Simulation summary

| Formula | Symmetry | Functional | a [Å] | Lattice parameter c [Å] | Mass density [g/cc] | Mean nearest-neighbour distance [Å] |
|---|---|---|---|---|---|---|
| TiSnPtSe6 | P3m1 | r²SCAN+D3(BJ) | 3.704 | 17.61 | 6.628 | 2.590 |